First-principles data

GGA-PBEsol predicts that wurtzite AlN with Sc on 8.33% of the cation sites ((0001) film at -2% biaxial strain, one quasi-random Al44Sc4N48 cell) (remark: the same calculation in HSE06 missed its lab check) has a computed band gap (counting any defect levels) of 4.3 eV. rev-vdW-DF2 predicts that the splitting of adsorbed CH into C and H adatoms on Al/Ni-terminated NiAl(110) has a C-H distance in the transition state (breaking bond) of 1.72 Å, a magnitude of the transition state's imaginary frequency (rigid slab) of 838 cm-1, a net Bader charge on the adsorbate in the transition state of -1.72 e and a zero-point correction to the forward barrier of -0.13 eV.